Simulation summary

With WC, we obtain for BiMgAg (F-43m) (at a pressure of 3 GPa) a calculated energy band gap of 0.00 eV. Calculations on GaHfZr4 (P4/mmm) with optPBE-vdW yield an average DOS within approximately ±0.4 eV of the Fermi level of 1.184 states/eV per atom. Calculations on TiRhPt (Imm2) with r2SCAN+SOC yield an average DOS within approximately ±0.2 eV of the Fermi level of 0.983 states/eV per atom and an average electron speed at the Fermi level of 2.623 10⁵ m/s. With DFT-LDA, we obtain for InGa3P3As (R3m) a calculated energy band gap of 0.41 eV.